DFT results

According to LDA, NbW3S4Se4 [Cm] has a N(E) within ~0.4 eV of EF of 0.350 states/eV per atom.